DFT results

Y2RhGe2 (C2/m) | r²SCAN | DOS at E_F 0.40 per eV per atom